Calculated properties

We ran r2SCAN on SnAg$_3$Ca$_4$ (#25) and found that its calcium 3d density of states at the Fermi energy per eV per calcium atom is 0.42, its silver 4d density of states at the Fermi energy per eV per silver atom is 0.021, its tin 5s density of states at the Fermi energy per eV per tin atom is 0.020 and its tin 5p density of states at the Fermi energy per eV per tin atom is 0.56.
When VNpCaO$_6$ (#15) is calculated with r2SCAN, the hole effective mass along [100] is 25 m_e.